First-principles data

B2GP-PLYP-D3(BJ)//ωB97X-D3(BJ) run on gas-phase dissociative ionization e⁻ + SiH2(iPr) → SiH(iPr) + H⁺ + 2 e⁻ (remark: not checked against measurements) finished: thermodynamic threshold (T = 0 K) = 16.47 eV
r2SCAN-D4//ωB97X-D3(BJ) run on the gas-phase dissociative ionization e⁻ + GeMe2(NH2) → GeMe2 + NH2⁺ + 2 e⁻ (remark: not checked against measurements; a structure keeps a stray imaginary mode) finished: thermodynamic threshold (T = 0 K) = 13.67 eV
CCSD(T)//ωB97X-D3(BJ) run on gas-phase ion-pair formation e⁻ + MgH(NMe2) → MgH⁺ + NMe2⁻ + e⁻ (remark: not checked against measurements) finished: thermodynamic threshold (T = 0 K) = 9.43 eV
CCSD(T)//ωB97X-D3(BJ) run on dissociative attachment process e + TiH2Cl2 → Cl⁻ + TiH2Cl in the gas phase (remark: not checked against measurements; some of this molecule's thresholds have a large triples correction) finished: thermodynamic threshold (T = 0 K) = 0.95 eV
B2GP-PLYP-D3(BJ)//ωB97X-D3(BJ) run on gas-phase dissociative ionization e⁻ + GeMe3(SiMe3) → GeMe3⁺ + SiMe3 + 2 e⁻ (remark: not checked against measurements) finished: thermodynamic threshold (T = 0 K) = 9.53 eV
r2SCAN-D4//ωB97X-D3(BJ) run on ionizing collision of an electron with a free InF2Cl molecule producing InFCl + F⁺ + 2e (remark: not checked against measurements) finished: thermodynamic threshold (T = 0 K) = 21.88 eV
r2SCAN-D4//ωB97X-D3(BJ) run on gas-phase dissociative electron attachment e⁻ + GeHMeCl → GeHCl + CH3⁻ (remark: not checked against measurements) finished: thermodynamic threshold (T = 0 K) = 1.90 eV
r2SCAN-D4//ωB97X-D3(BJ) run on gas-phase ion-pair formation e⁻ + SnH3(OSiMe3) → SnH3⁻ + OSiMe3⁺ (rearranged) + e⁻ (remark: not checked against measurements) finished: thermodynamic threshold (T = 0 K) = 8.12 eV